- hexagonal Na3Cl2Br(11-20) slab in P-6m2, no. 187, 8.0 Å film: HSE06 calculated smallest direct gap 5.428 eV